aluminium nitride, point defect Li$_{Al}$, charge +1, spin 3/2, about C3v symmetry, nucleus: Al with 4 N at 1.87 to 1.92 Å, 1.92 Å from the atom with the most spin, mean of 3 alike | DD-PBE0 on HSE06 geometries | e²qQ/h of ²⁷Al: 6.62 MHz | site spin magnetisation (Voronoi-cell integration): 0.001 electrons
alpha-Al2O3 in R-3c, C on Al's site next to Y on Al's site, charge +2, spin 1/2, about C1 symmetry, nucleus: Al with 5 O at 1.80 to 1.95 Å, 1.85 Å from the atom with the most spin | r²SCAN on HSE06 geometries | e²qQ/h of ²⁷Al: 6.03 MHz | site spin magnetisation (Voronoi-cell integration): -0.003 electrons